aluminium niobate (AlNbO4) [F-43m] was studied in SOGGA, where its average electron effective mass equals 2.26 m0. Within WC, Ba2MnH7 [Cm] (remark: doubtful) is found to have an average electron effective mass of 1.19 m0. Within rev-vdW-DF2, NaSrZnBi [F-43m] (remark: doubtful: the gap is so narrow that the bands may be inverted) is found to have an average electron effective mass of 0.20 m0. ZnSnSeO6 [P312] was studied in DFT (r2SCAN), where its average electron effective mass equals 0.26 m0. AsSb3Se4Te2 [R3m] was studied in MVS, where its average electron effective mass equals 0.17 m0. Be2CuAlS4 [I-42m] was studied in DFT-PBEsol, where its average electron effective mass equals 0.42 m0. Ba2HFCl2 [P-4m2] was studied in hybrid DFT (HSE06), where its average electron effective mass equals 0.56 m0. Y3Sc2InN6 [Cmmm] was studied in DFT (r2SCAN), where its average electron effective mass equals 0.30 m0. Within TPSS, CsCuCdS2 [Cmme] is found to have an average electron effective mass of 0.38 m0. Within vdW-DF-C09, CaMgSe2 [R3m] is found to have an average electron effective mass of 0.84 m0. Ga2Al4P5As [P3m1] was studied in DFT (LDA), where its average electron effective mass equals 0.33 m0. Within TASK, Hg3CdS2Se2 [Cmm2] is found to have an average electron effective mass of 0.05 m0.